Ag4Al7 [C2/m], (001) surface, 19.7 Å film / HSE / computed band gap: 0.00 eV
Y3Ag2Al (10-10) surface [P-3m1], film 17.5 angstroms in thickness / GGA-PBEsol / computed band gap: 0.00 eV
La2Ni2Ga (100) surface [Cmmm], film 9.8 angstroms in thickness / HSE / computed band gap: 0.00 eV
LaHCl2 [R3m], sheet, 1 layer / optB88-vdW / computed band gap: 4.20 eV
V3SiC [Cmcm] / r²SCAN / computed band gap: 0.00 eV
V3Mo2Cr4 [P-3m1] / N12 / computed band gap: 0.00 eV
aluminium oxide [P63/mmc] / r²SCAN / computed band gap: 5.24 eV; vs measured: Al2O3 (phase not stated): band gap = 8.7 eV
Ba2AuCu (11-20) surface [R3m], film 9.1 angstroms in thickness / HSE / computed band gap: 0.00 eV